{"compound": "OsGe2", "space_group": "No. 123", "method": "DFT (PBEsol)", "formation energy from the elements [eV/atom]": 0.05}
{"compound": "ordered Mg0.2Zn0.8O", "space_group": "No. 4", "method": "r2SCAN, without spin-orbit coupling, over all directions", "CBM effective mass [m₀]": 0.26}
{"compound": "BaInGaS4", "space_group": "I-4", "system": "wavelength: 266, thickness: 1200, diameter: 40, bias: 3, gap: HSE06, bands: semilocal", "method": "AMSET (on r2SCAN's bands)", "electron mobility in the photodiode [cm²/Vs]": 46.8, "mobility μ_p of holes in the photodiode material [cm²/Vs]": 7.0}
{"compound": "CsHgSbTe3", "space_group": "Pbca", "method": "DFT (r2SCAN)", "κ_lat along the a axis at room temperature from the phonon Boltzmann equation in r2SCAN [W/m·K]": 0.21, "lattice contribution to the thermal conductivity along b at room temperature (Boltzmann transport, r2SCAN meta-GGA) [W/m·K]": 0.42, "lattice thermal conductivity along the c axis at room temperature (BTE, r2SCAN) [W/m·K]": 0.38, "r2SCAN BTE mean free path Λ_50 at 50% thermal conductivity accumulation at room temperature [nm]": 11.6, "direction-averaged phonon thermal conductivity of the isotopically pure crystal at room temperature from the Boltzmann transport equation with r2SCAN [W/m·K]": 0.34, "four-phonon scattering fraction for heat-carrying modes at room temperature from the Boltzmann transport equation with r2SCAN [%]": 13.0}
{"compound": "Bi6Sn4Te5", "space_group": "No. 164", "method": "r2SCAN+rVV10", "rigidity modulus [GPa]": 10, "Young's modulus E [GPa]": 29}
{"compound": "AlN", "space_group": "F-43m", "system": "temperature: 300", "method": "hybrid DFT (HSE06)", "BTE-calculated κ_latt in the direction of easiest heat flow at room temperature (DFT-HSE06) [W/m·K]": 313.60, "κ_L,avg (300 K, isotopically pure, BTE, HSE06) [W/m·K]": 313.93, "4-phonon scattering normalised by total scattering for heat-transporting modes at room temperature (phonon Boltzmann equation, HSE06 hybrid DFT) [%]": 2.0, "phonon mean free path at 50% cumulative lattice thermal conductivity at room temperature (BTE, HSE06) [nm]": 168.2, "phonon thermal conductivity along a at room temperature from the BTE with HSE06 force constants [W/m·K]": 313.60, "HSE06-BTE κ_l ∥ b at room temperature [W/m·K]": 313.60, "experimental value": "AlN (phase not stated): thermal conductivity 180 W/(m K) (ceramic, sintered with 8% Y2O3, yttrium aluminate second phase)"}
{"compound": "MnP-type PdSi", "space_group": "No. 62", "method": "DFT (r2SCAN)", "phonon-limited resistivity at room temperature along the most conductive direction (r2SCAN) [μΩ·cm]": 12.30, "resistivity anisotropy ρ_max/ρ_min (r2SCAN)": 1.39, "ρ_ph(77 K) from Ziman's formula with r2SCAN [μΩ·cm]": 2.36, "temperature coefficient of resistivity (TCR) due to electron-phonon scattering at room temperature, calculated with r2SCAN [% per K]": 0.367, "Drude mean free time of electrons at room temperature from the r2SCAN functional [fs]": 11.0, "r2SCAN plasma frequency [eV]": 5.47}
{"compound": "AgGaAl2", "space_group": "No. 166", "method": "r2SCAN+rVV10", "crystallographic density D_x [g/cm³]": 5.87, "ΔE vs. competing phases [meV per atom]": 42, "energy of cohesion [eV/atom]": 3.40, "N(E_F) [per eV per atom]": 0.30}
{"compound": "SnVO2", "space_group": "No. 166", "method": "DFT (r2SCAN)", "rigidity modulus [GPa]": 55, "Young's modulus E [GPa]": 144}
{"compound": "GeSi3", "space_group": "I-42d", "method": "QSGW with the vertex", "fundamental gap from vertex-corrected quasiparticle self-consistent GW [eV]": 1.29, "vertex-corrected QSGW direct band gap [eV]": 1.39}
{"compound": "Mg3TeSe2", "space_group": "P63/mmc", "method": "r2SCAN+rVV10", "rigidity modulus [GPa]": 39, "Young's modulus E [GPa]": 96}
{"compound": "Sr16Al8Ta3Nb5O48", "space_group": "R-3m", "method": "hybrid DFT (HSE06)", "volume [Å³/atom]": 11.7}
{"compound": "Y4N3", "space_group": "No. 217", "method": "DFT (PBEsol)", "bulk modulus [GPa]": 123}
{"compound": "CaIn2Se3", "space_group": "No. 164", "method": "r2SCAN+rVV10", "lowest principal plasma energy [eV]": 0.75, "plasma frequency anisotropy ω_p,mid/ω_p,max along the principal axes": 1, "flat-surface absorptance averaged over the solar spectrum [%]": 60, "visible light transmission (VLT) at 200 nm film thickness [%]": 15, "plasmonic quality factor −ε_1/ε_2 at 555 nm": 0.00, "optical reflectivity at a wavelength of 555 nm [%]": 24}
{"compound": "ordered Na0.5Li1.5CuSn", "space_group": "No. 115", "method": "DFT (r2SCAN)", "rigidity modulus [GPa]": 35, "Young's modulus E [GPa]": 85}
{"compound": "ZnS2", "space_group": "No. 205", "method": "HSE06, of the electrons alone, at long wavelengths", "linear birefringence": 0.000, "index of refraction (n)": 2.621}